Simulation summary

We ran transition-state theory on r²SCAN+rVV10 on the reaction O-H* + Si(nPr)(OMe)3 → O-Si(nPr)(OMe)2* + MeOH (Si(nPr)(OMe)3 = trimethoxy(propyl)silane) on amorphous SiO2 with 4.1 OH per nm² (1.45 nm² cell, gas at 10 Pa) (remark: this method missed its lab check on sticking probabilities; one patch of a glass that a learned potential made; the slab has a lower form) and found that its Arrhenius activation energy Ea with the adsorbed state as initial state, T = 250 °C is 1.30 eV, its base-10 logarithm of the Arrhenius A factor for reaction from the adsorbed precursor state in s⁻¹ at 250 °C is 12.0, its common logarithm of the forward reaction rate coefficient (per second, from the adsorbed state) at 250 °C is -0.6, its log10(k_rev/s⁻¹) at 250 °C is 0.4 and its log10 of the reaction probability at 250 °C is -8.4.
When the reaction C6H6 → C6H5* + H* (by C-H scission) on bare W(110) (1.13 nm² cell, gas at 10 Pa) is calculated with transition-state theory on r²SCAN+rVV10 (remark: this method missed its lab check on sticking probabilities), the Arrhenius activation energy Ea with the adsorbed state as initial state, T = 250 °C is 0.79 eV, the base-10 logarithm of the Arrhenius A factor for reaction from the adsorbed precursor state in s⁻¹ at 250 °C is 13.5, the common logarithm of the forward reaction rate coefficient (per second, from the adsorbed state) at 250 °C is 5.9, the log10(k_rev/s⁻¹) at 250 °C is 3.6 and the log10 of the reaction probability at 250 °C is 0.0.
When the reaction N-H* + Ti(NMe2)4 → N-Ti(NMe2)3* + HNMe2 (Ti(NMe2)4 = tetrakis(dimethylamido)titanium) at a full inhibitor layer of acetic acid (bound by AcOH + NH2* → C2H3O2* + NH3; 4.3 per nm²), less one molecule per cell, on a-Si₃N₄ surface bearing 4.3 NH₂ groups and 4.3 NH groups per nm² (1.16 nm² surface unit cell, gas-phase pressure of 10 Pa) is calculated with transition-state theory on rev-vdW-DF2//r²SCAN+rVV10 (remark: not checked against measurements; from a constrained structure, not a true saddle; its edge-sharing tetrahedra may be unusually reactive; one patch of a glass that a learned potential made; the slab has a lower form; with estimated vibrations), the Arrhenius activation energy Ea with the adsorbed state as initial state, T = 250 °C is 0.88 eV, the common logarithm of the forward reaction rate coefficient (per second, from the adsorbed state) at 250 °C is 2.4, the log10(k_rev/s⁻¹) at 250 °C is 11.5 and the log10 of the reaction probability at 250 °C is -10.8.
When the reaction Ru(EtCp)2 → C14H17Ru* + H* (by C-H scission; Ru(EtCp)2 = bis(ethylcyclopentadienyl)ruthenium) at a full inhibitor layer of ethanol (bound by EtOH → C2H5O* + ½ H2; 5.7 per nm²) on clean Ru(0001) (1.57 nm² surface unit cell, gas-phase pressure of 10 Pa) is calculated with transition-state theory on optB88-vdW//r²SCAN+rVV10 (remark: not checked against measurements; the inhibitors move aside, over an unknown barrier; with estimated vibrations), the Arrhenius activation energy Ea with the adsorbed state as initial state, T = 250 °C is 1.37 eV, the common logarithm of the forward reaction rate coefficient (per second, from the adsorbed state) at 250 °C is -0.3, the log10(k_rev/s⁻¹) at 250 °C is 5.6 and the log10 of the reaction probability at 250 °C is -11.4.
When the reaction O-H* + Ru(PhEt)(Et-chd) → O-Ru(PhEt)(Et-chd·H)* (Ru(PhEt)(Et-chd) = (1-ethyl-1,4-cyclohexadiene)(ethylbenzene)ruthenium) on OH-terminated amorphous HfO₂ (6.7 OH nm⁻²) (1.19 nm² surface unit cell, gas-phase pressure of 10 Pa) is calculated with transition-state theory on optB88-vdW//r²SCAN+rVV10 (remark: r2SCAN+rVV10 missed its lab check on sticking probabilities; a lower path may exist; a structure isn't fully relaxed; crowded by its periodic images; one patch of a glass that a learned potential made), the Arrhenius activation energy Ea with the adsorbed state as initial state, T = 250 °C is 1.36 eV, the common logarithm of the forward reaction rate coefficient (per second, from the adsorbed state) at 250 °C is -0.9, the log10(k_rev/s⁻¹) at 250 °C is 5.3 and the lg(rf / s⁻¹) per site, reverse reaction excluded, T = 250 °C is -1.9.
We ran transition-state theory on optB88-vdW//r²SCAN+rVV10 on the reaction RuCp2 → C10H9Ru* + H* (by C-H scission, on the surface's metal atoms; RuCp2 = bis(cyclopentadienyl)ruthenium) at a full inhibitor layer of 3-hexyne (bound by hexyne → C6H9* + ½ H2; 2.8 per nm²), less one molecule per cell, on TiN(100) (clean surface) (1.78 nm² surface unit cell, gas-phase pressure of 10 Pa) (remark: not checked against measurements; with estimated vibrations) and found that its Arrhenius activation energy Ea with the adsorbed state as initial state, T = 250 °C is 1.57 eV, its common logarithm of the forward reaction rate coefficient (per second, from the adsorbed state) at 250 °C is -2.3, its log10(k_rev/s⁻¹) at 250 °C is 5.9 and its log10 of the reaction probability at 250 °C is -9.7.
When the reaction Hf(NMe2)4 → C8H23HfN4* + H* (by C-H scission; Hf(NMe2)4 = tetrakis(dimethylamido)hafnium) at a full inhibitor layer of bis(dimethylamino)dimethylsilane (bound by SiMe2(NMe2)2 → SiC6H17N2* + ½ H2; 2.0 per nm²) on clean Mo(110) (1.54 nm² surface unit cell, gas-phase pressure of 10 Pa) is calculated with transition-state theory on optB88-vdW//r²SCAN+rVV10 (remark: not checked against measurements; an unconfirmed saddle; the inhibitors move aside, over an unknown barrier; with estimated vibrations), the Arrhenius activation energy Ea with the adsorbed state as initial state, T = 250 °C is 1.47 eV, the common logarithm of the forward reaction rate coefficient (per second, from the adsorbed state) at 250 °C is -5.1 and the log10 of the reaction probability at 250 °C is -17.0.